RaH4P2O4 (No. 68) was studied in r²SCAN+rVV10, where its mean Bader charge (Ra) equals 1.74 e, its mean Bader charge (H) equals -0.59 e, its mean Bader charge (P) equals 3.43 e and its mean Bader charge (O) equals -1.56 e. Within r²SCAN+U, NpTlCs2Br6 (No. 59) is found to have an energy above hull of 33 meV/atom and a density of 4.35 g/cm³. Within r2SCAN, YCa (No. 156) is found to have a mean Bader charge (Ca) of 0.59 e and a mean Bader charge (Y) of -0.58 e. Within r²SCAN shifted to the HSE06 gap, PbAl2GeO6 (C2/c) is found to have a refractive index at long wavelengths of 1.81, an electronic permittivity of 3.27, a refractive index at 589 nm of 1.84, a birefringence at long wavelengths of 0.067, a birefringence at 589 nm of 0.070 and a Abbe number of 33. Within r²SCAN+rVV10, C38H12F10N4 (No. 2) is found to have an electron density of states mass of 5.6 m_e, an effective density of conduction states at 300 K of 3.3e+20 per cm³, a distance to the next conduction band of 0.20 eV, a hole mass of 1.8 m_e, a hole density of states mass of 3.1 m_e and an effective density of valence states at 300 K of 1.4e+20 per cm³. C24H32CuN8O4S2 (P-1) was studied in r²SCAN+rVV10, where its electrons per atom (filled shells, N 2p) equals 3.5, its band centre from the valence band top (filled shells, N 2p) equals -4.70 eV, its electrons per atom (filled shells, H 1s) equals 0.7, its band centre from the valence band top (filled shells, H 1s) equals -5.60 eV, its electrons per atom (filled shells, Cu 3d) equals 9.2 and its band centre from the valence band top (filled shells, Cu 3d) equals -2.05 eV. Within HSE06, SnCa2SbN (No. 123) is found to have a calculated band gap with spin-orbit coupling of 0.00 eV. Within HSE06, C6H12MnN8O4 (No. 2) is found to have a calculated least direct gap of 2.20 eV.